{"formula": "monoclinic HfO2", "sg": "P21/c", "case": "C–C defect pair (C_O–C_O), charge 0, on the O site with 4 Hf at 2.14 to 2.25 Å and the O site with 3 Hf at 2.04 to 2.14 Å, atom: Hf with 5 O at 2.02 to 2.42 Å and 2 C at 2.14 to 2.18 Å, 2.1 Å from the defect", "xc": "PBEsol ΔSCF on r2SCAN geometries", "remark": "such values missed their lab check, which had only other elements; the frozen core may make Hf's shifts 10 to 20% too large", "Hf 4f core-level shift relative to the perfect crystal [eV]": -1.20}
{"formula": "a-HfO2 on a-SiO2", "case": "Hf atom (bonded to 6 O at 2.00 to 2.32 Å; 0.0 Å from the defect's centre; 2.0 Å into the amorphous HfO2 from the interface) at a regular Hf atom (as a self-trapping site) (charge -2; 2.0 Å into the amorphous HfO2 from the interface) in a stack", "xc": "r2SCAN ΔSCF on HSE06 geometries", "remark": "atoms' shifts narrowly missed their lab check; one small model of the interface; includes a wider rearrangement of the stack; the frozen core made Hf's shifts 21% too large in test molecules", "ΔBE(Hf 4f) vs. the interior mean of defect-free amorphous HfO2 [eV]": -1.86}
{"formula": "monoclinic HfO2(010) between TiN(001) electrodes with 3.7 more O per nm²", "case": "Hf atom (bonded to 6 O at 1.98 to 2.29 Å; bonded to the added O; 3.0 Å into the monoclinic HfO2(010) from the electrode's outer plane) at interstitial O (2.0 Å into the monoclinic HfO2(010) from the electrode's outer plane) in a stack", "xc": "LAK ΔSCF on r2SCAN geometries", "remark": "atoms' shifts narrowly missed their lab check; one small model of the interface; includes a wider rearrangement of the stack; a final state screened by an electron from the metal, up to 1 eV under the poorly screened one; the frozen core made Hf's shifts 21% too large in test molecules", "defect-induced shift in the Hf 4f binding energy of the same atom [eV]": -0.55}